DFT-PBEsol predicts that Y6Ru4ZnCd [P4/mmm] has an electronic density of states near the Fermi level (within about 0.4 eV) of 0.626 states/eV per atom. DFT-PBEsol predicts that PdRh₃Ni₄As₂P₂ [Amm2] has an electronic density of states near the Fermi level (within about 0.4 eV) of 0.365 states/eV per atom and a configurational energy (I4mm ordering taken as zero) of -1.976 meV/atom.